Computed values

[RPBE//rev-vdW-DF2] dissociation of adsorbed Ti(CH₃)Cl₃ into Ti(CH₃)Cl₂* and Cl* on Al-terminated Al₃Ti(110) bearing 7.1 CH₃ per nm², supercell area of 1.4 nm² (remark: the layer has a lower arrangement that the search missed; the surface itself rearranges; the layer rearranges into a higher form than its reference, and a lower one may exist; the search may have missed a lower arrangement of the layer; the layer is metastable; a lower path may have been missed; only an estimate, as no saddle converged): saddle-point energy with respect to the gaseous reactant = 3.33 eV